First-principles data

| formula | space group | case | method | cell volume per atom [A^3/atom] |
|---|---|---|---|---|
| hexagonal Pd₃InSn₂ | P6/mmm | P6/mmm order with 30% unlike pairs | r²SCAN | 20 |
| tetragonal Ni₂AuAl | P4/mmm | - | MS1 | 13 |
| IrCuN4 | Cmmm | - | r²SCAN+rVV10 | 10 |
| Nb3CoBi | P21/m | - | PET-OMat-S (machine-learned potential) | 19 |
| trigonal HgPbS | P3m1 | - | r²SCAN+rVV10 | 28 |
| rhombohedral Fe₄CoAl₂ | R3̄m | - | DFT-LDA | 11 |
| hexagonal CsHgNO₃Cl₂ | P6₃/mmc | - | SevenNet-l3i5 (machine-learned potential) | 23 |
| stannite copper cadmium tin sulphide | - | +0.5% uniaxial strain along [110] | HSE | 22 |
| orthorhombic NbWRu₂Ni₂ | Imm2 | - | HSE | 14 |
| orthorhombic SnClI | Pnma | - | rev-vdW-DF2 | 31 |
| orthorhombic TiNb₃C₄ | Pmm2 | - | r²SCAN | 12 |
| rhombohedral Na₂MnTeO₆ | R3 | spins alternating (10-10) planes | GGA-PBEsol | 12 |
| monoclinic Sn₇S₂Se₂Te₃ | C2/m | - | GGA-PBEsol | 27 |
| tetragonal La₂Ni₄CuSi₃ | P4̄m2 | -1% biaxial strain in the (110) plane | GGA-PBEsol | 16 |
| tetragonal VIrGe | P4̄2m | - | r²SCAN+D3(BJ) | 16 |
| WMo3 | Fm-3m | at 5 GPa | HSE | 15 |